Simulation summary

interface of NaSbO₃ with PbZr₀.₂₅Ge₀.₇₅O₃, pseudomorphic on CaZr₀.₅Ge₀.₅O₃(001); a dielectric-dependent hybrid + spin-orbit coupling; valence band offset (NaSbO₃ relative to PbZr₀.₂₅Ge₀.₇₅O₃) -1.64 eV; computed band gap Eg of NaSbO₃ 3.59 eV; computed band gap Eg of PbZr₀.₂₅Ge₀.₇₅O₃ 3.28 eV
orthorhombic PtF₄(010)/tetragonal SnF₄(001), fit 2; r²SCAN+rVV10 with HSE06 band edges; valence band offset (PtF₄ relative to SnF₄) 0.970 eV; conduction band offset (PtF₄ relative to SnF₄) -1.27 eV
cubic HfC(100) on cubic ScPt₃(100), fit 2; r²SCAN+rVV10; separation work 2.66 J m-2; shortest interatomic distance across the interface 2.19 angstrom; contact potential difference Φ(HfC) − Φ(ScPt₃) -1.18 eV
Co2ZrAl [Fm-3m]; DFT (r2SCAN); bulk modulus K 150 GPa
hexagonal Mg(0001) on rhombohedral PdCoO₂(0001), fit 4; r²SCAN+rVV10; separation work 4.72 J m-2; shortest interatomic distance across the interface 1.93 angstrom; contact potential difference Φ(Mg) − Φ(PdCoO₂) -4.02 eV
tetragonal RuO₂(110) on cubic Sc₃InN(100); r²SCAN+rVV10; separation work 6.09 J m-2; shortest interatomic distance across the interface 2.08 angstrom; contact potential difference Φ(RuO₂) − Φ(Sc₃InN) 2.11 eV
R-3c AlF3(10-14) on Pm-3m CsHgF3(100); r²SCAN+rVV10 with HSE06 band edges; valence band offset (AlF₃ relative to CsHgF₃) -3.64 eV; conduction band offset (AlF₃ relative to CsHgF₃) 4.78 eV
Mg₂NiO₄ [Cmmm], partner: Pd(001); r²SCAN+rVV10; DFT (r2SCAN+rVV10) work of adhesion to the palladium (001) surface 1.68 J m-2; r2SCAN+rVV10 wetting ratio with Pd(001) 0.40; r2SCAN+rVV10 interfacial energy with Pd(001) 1.79 J m-2